Simulation summary

rutile TiO2 with 1 Sn for Ti in 8 formula units, (101) film clamped to the lattice of SnO2, space group P1 by DD-PBE0 on r2SCAN+rVV10 geometries (remark: not checked against measurements; for one orientation of the dopants) -> calculated band gap 3.50 eV
wurtzite AlN with In on 16.7% of the cation sites, with the dopants filling whole columns along c, stress-free, Al40In8N48 cell by HSE06 on r2SCAN+rVV10 geometries (remark: this method missed its lab check) -> calculated band gap (counting any defect levels) 4.28 eV
tetragonal (P42/nmc) ZrO2 with Gd on 6.25% of the cation sites and compensating vacancies on 1.56% of the O sites, stress-free, one quasi-random Zr30Gd2O63 cell by HSE06 on r2SCAN+rVV10 geometries (remark: not checked against measurements; 4f levels left out) -> calculated band gap (counting any defect levels) 5.65 eV
rutile-type TiO2 with 1 Al and 1 V substituted on the Ti sublattice per 8-formula-unit cell, lowest-energy configuration found, zero stress, space group P1 by r2SCAN+rVV10 (remark: not checked against measurements) -> calculated band gap 1.90 eV